Calculated properties

With DFT (r2SCAN), we obtain for YRu2GeSi in I4mm (+1% biaxial strain in the (001) plane) a strain normal to the (001) plane of -0.834 %.